DFT results

PBEsol run on Al₃PAs₂ [P3m1], external pressure of 1.5 GPa finished: calculated band gap = 1.22 eV
GW (G0W0@HSE06) run on Cu₃AgCl₄ (copper silver chloride) [I4̄2m], biaxial ε_∥ = +1.6%, (001) plane finished: calculated band gap = 2.45 eV
WC run on RuPtO₄ (ruthenium platinum oxide) [Cmmm], external pressure of 6 GPa finished: calculated band gap = 0.00 eV
r2SCAN+SOC run on intermetallic Nb₂W₄Mo₃ [P3̄m1] finished: calculated band gap = 0.00 eV
HSE06 run on Ag₅BiF₈ (silver bismuth fluoride) [C2/m] finished: calculated band gap = 3.29 eV
rev-vdW-DF2 run on MgTl₂SnS₄ (magnesium thallium tin sulfide) [I4̄2m] finished: calculated band gap = 0.80 eV
HSE06 run on Sr₃CoO₆ (strontium cobalt oxide) [C2/m] (remark: doubtful) finished: calculated band gap = 1.09 eV
HISS+SOC run on ordered PbS₀.₄Se₀.₆ [R3̄m] finished: calculated band gap = 0.35 eV
LDA run on intermetallic Li₅Pd [P6̄2m] finished: calculated band gap = 0.00 eV
B3LYP run on GaBr2I [C2/m], at 1 GPa finished: calculated band gap = 4.02 eV
HSE06 run on MgBeGe2As4 [I-4] finished: calculated band gap = 1.30 eV
HSE06 run on ZrNbP (zirconium niobium phosphide) [I4/mmm] finished: calculated band gap = 0.00 eV